DFT-r2SCAN run on W2SiB2 (Cmmm) finished: calculated E_gap = 0.0 eV
DFT-r2SCAN run on Y2IrSn2 (C2/m) finished: E_f = -0.9 eV atom⁻¹
Boltzmann equation in r2SCAN run on MgRuO4 (P2/c) finished: proportion of κL due to wave-like phonon tunnelling at 300 K (Boltzmann equation, r2SCAN) = 4.56 %, mean ratio of phonon line width to phonon frequency at 300 K (DFT-BTE, r2SCAN) = 1.91 %
r2SCAN+rVV10 run on Sc3TlO (Pm-3m) finished: modulus of elasticity in shear = 71 GPa, E-modulus = 176 GPa
DFT-r2SCAN run on Ni2Rh (015) (Immm) finished: surface energy σ = 2.3 J/m²
r2SCAN+rVV10 run on YSb3Se6 (P2_1/m), temperature: 300 finished: lattice thermal conductivity along the most conductive direction at 300 K (BTE, r2SCAN) = 2.34 W/m-K, lattice contribution to the thermal conductivity at 300 K (directional average, single isotope per element, r2SCAN + BTE) = 1.25 W/m-K, four-phonon contribution to the total scattering rate of heat-carrying phonons at 300 K (BTE, r2SCAN) = 7.6 %, MFP below which phonons contribute 50% of κ_lat at 300 K (r²SCAN, BTE) = 18.9 nm, phononic thermal conductivity κph parallel to the crystallographic a axis at 300 K from the BTE at the r2SCAN level = 0.76 W/m-K, κ_lat,b (300 K, BTE, r2SCAN) = 2.34 W/m-K
DFT-r2SCAN run on Ag2Ga2Se3S (001) (C2) finished: surface energy σ = 0.4 J/m²
DFT-HSE06 run on LaPr3Al4O12 (R32) (remark: 4f levels left out) finished: calculated E_gap = 5.4 eV